Calculated properties

Compound	Symmetry	Case	Theory	Remark	Result
bcc yttrium	-	P = 2 GPa	MS2	-	density of electronic states g(E) within roughly 0.2 eV on either side of the Fermi level 2.418 states/eV per atom; mean magnitude of the group velocity on the Fermi surface 2.788 10⁵ m/s
Ti4Mn3Pd	P4/mmm, no. 123	under uniaxial strain of -1.6% in the [110] direction	PBEsol	-	density of electronic states g(E) within roughly 0.2 eV on either side of the Fermi level 0.700 states/eV per atom; spin polarisation near the Fermi level -20.71 %; highest spin moment of any atom 0.260 μB; elastic strain energy 3.480 meV atom⁻¹; uniaxial stress (tension positive) -4.755 GPa
PtPd3	Cmmm, no. 65	-	PBEsol	-	density of electronic states g(E) within roughly 0.2 eV on either side of the Fermi level 1.990 states/eV per atom; mean magnitude of the group velocity on the Fermi surface 2.737 10⁵ m/s; isotropic shear modulus μ (Hill approximation) 63.10 GPa; E_VRH 173.2 GPa; VRH Poisson's ratio 0.373; polycrystalline longitudinal sound velocity 4.615 km/s
CuNb2Sb3	P-4m2, no. 115	-	rev-vdW-DF2	-	density of electronic states g(E) within roughly 0.2 eV on either side of the Fermi level 0.603 states/eV per atom
ordered Ta3W0.5Mo0.5	I4/mmm, no. 139	(110) in-plane biaxial strain of -0.5%	TM	-	density of electronic states g(E) within roughly 0.2 eV on either side of the Fermi level 1.093 states/eV per atom
CaCu	Pm-3m	-	PBEsol	-	density of electronic states g(E) within roughly 0.2 eV on either side of the Fermi level 0.739 states/eV per atom; mean magnitude of the group velocity on the Fermi surface 6.092 10⁵ m/s; isotropic shear modulus μ (Hill approximation) 21.97 GPa; E_VRH 56.25 GPa; C11 66.41 GPa; C12 30.83 GPa
LaLuP2	R-3m, no. 166	-	HSE06	-	density of electronic states g(E) within roughly 0.2 eV on either side of the Fermi level 0.043 states/eV per atom
Ta2V3W	R-3m, no. 166	(11-20) in-plane biaxial strain of +1%	HISS+SOC	-	density of electronic states g(E) within roughly 0.2 eV on either side of the Fermi level 0.241 states/eV per atom
WTaSiGe3	C2, no. 5	-	PBEsol	-	density of electronic states g(E) within roughly 0.2 eV on either side of the Fermi level 0.468 states/eV per atom
GeSe (germanium selenide)	P63/mmc, no. 194	under biaxial strain of +2.4% in the (10-10) plane, other dimensions fixed	HSE06	-	density of electronic states g(E) within roughly 0.2 eV on either side of the Fermi level 0.036 states/eV per atom; elastic strain energy 11.19 meV atom⁻¹; average in-plane stress (σxx + σyy)/2 (tensile > 0) 3.167 GPa
Cs2CrClBr5	I4mm, no. 107	(001) in-plane biaxial strain of -1.2%	r2SCAN	-	density of electronic states g(E) within roughly 0.2 eV on either side of the Fermi level 0.729 states/eV per atom; spin polarisation near the Fermi level 59.05 %; highest spin moment of any atom 2.840 μB; elastic strain energy 0.349 meV atom⁻¹; average in-plane stress (σxx + σyy)/2 (tensile > 0) -0.270 GPa
MoTi4N5	I4/mmm, no. 139	with the lattice vectors of HfTi4N5	rev-vdW-DF2	-	density of electronic states g(E) within roughly 0.2 eV on either side of the Fermi level 0.470 states/eV per atom
ZnMoO3	R3c	-	WC	-	density of electronic states g(E) within roughly 0.2 eV on either side of the Fermi level 0.535 states/eV per atom
Ti2Ru7	Fmmm, no. 69	-	r2SCAN	-	density of electronic states g(E) within roughly 0.2 eV on either side of the Fermi level 1.204 states/eV per atom
Y2Ga2Ge2N	I4/mmm, no. 139	with the lattice vectors of Y2Sc2Ge2N	MS2	-	density of electronic states g(E) within roughly 0.2 eV on either side of the Fermi level 0.349 states/eV per atom
SrYFe2O5	P4/mmm, no. 123	-	HSE06	-	density of electronic states g(E) within roughly 0.2 eV on either side of the Fermi level 0.021 states/eV per atom; spin polarisation near the Fermi level -100 %; highest spin moment of any atom 3.924 μB
SrMgPd2Zn	I-4m2	-	r2SCAN	-	density of electronic states g(E) within roughly 0.2 eV on either side of the Fermi level 0.345 states/eV per atom
Sr2Zn4GeSi3	P-4m2, no. 115	-	PBEsol+D3	-	density of electronic states g(E) within roughly 0.2 eV on either side of the Fermi level 0.197 states/eV per atom
Al5N3PAs	R3m, no. 160	P = 5 GPa	mBEEF	-	density of electronic states g(E) within roughly 0.2 eV on either side of the Fermi level 0.115 states/eV per atom
CsCl-type CoSi	Pm-3m	-4.5% biaxial strain in the (001) plane	r²SCAN+SOC	-	density of electronic states g(E) within roughly 0.2 eV on either side of the Fermi level 0.383 states/eV per atom; highest spin moment of any atom 0.647 μB; maximum absolute local orbital moment 0.013 μB
Ti3TaTl2C2	P3m1, no. 156	P = 3 GPa	optB86b-vdW	-	density of electronic states g(E) within roughly 0.2 eV on either side of the Fermi level 0.378 states/eV per atom
Ag2Cu7	P-31m, no. 162	-	r²SCAN+rVV10	-	density of electronic states g(E) within roughly 0.2 eV on either side of the Fermi level 0.272 states/eV per atom
W2AlC	P63/mmc, no. 194	-	HSE06	-	density of electronic states g(E) within roughly 0.2 eV on either side of the Fermi level 0.408 states/eV per atom
Cu3Al2Sn	Amm2	-	PBEsol	-	density of electronic states g(E) within roughly 0.2 eV on either side of the Fermi level 0.356 states/eV per atom
PtPdNiGa	Pmmm, no. 47	-	PBEsol	-	density of electronic states g(E) within roughly 0.2 eV on either side of the Fermi level 0.897 states/eV per atom; mean magnitude of the group velocity on the Fermi surface 2.745 10⁵ m/s; spin polarisation near the Fermi level -24.67 %; highest spin moment of any atom 0.378 μB
Rh2RuAl4	R3m, no. 160	under biaxial strain of +2% in the (0001) plane, other dimensions fixed	MVS	doubtful: the average over energy may be far from the value at the Fermi level itself, and can even change the other way	density of electronic states g(E) within roughly 0.2 eV on either side of the Fermi level 0.653 states/eV per atom
Pd2Co3In2	C2/m, no. 12	-	PBEsol	-	density of electronic states g(E) within roughly 0.2 eV on either side of the Fermi level 0.982 states/eV per atom; spin polarisation near the Fermi level -58.02 %; isotropic shear modulus μ (Hill approximation) 37.08 GPa; E_VRH 102.8 GPa; highest spin moment of any atom 1.580 μB; VRH Poisson's ratio 0.386
ordered NbS1.5Te0.5	-	ultrathin sheet	LDA	-	density of electronic states g(E) within roughly 0.2 eV on either side of the Fermi level 0.877 states/eV per atom
Ta2RuC	P63/mmc, no. 194	P = 15 GPa	r²SCAN+SOC	-	density of electronic states g(E) within roughly 0.2 eV on either side of the Fermi level 0.505 states/eV per atom
Co2Mg3	P-3m1, no. 164	-	r2SCAN	-	density of electronic states g(E) within roughly 0.2 eV on either side of the Fermi level 0.619 states/eV per atom; spin polarisation near the Fermi level -35.43 %; highest spin moment of any atom 1.694 μB
SrFe2Se6	P-31m, no. 162	P = 1.5 GPa	vdW-DF2	doubtful: the cells may differ in a second way, such as a distortion that only some of them made, so their differences needn't come from the stated change	density of electronic states g(E) within roughly 0.2 eV on either side of the Fermi level 0.689 states/eV per atom; spin polarisation near the Fermi level -50.70 %; highest spin moment of any atom 1.035 μB
monoclinic niobium ditelluride	-	under uniaxial strain of +1.5% in the [010] direction	SCAN	-	density of electronic states g(E) within roughly 0.2 eV on either side of the Fermi level 0.407 states/eV per atom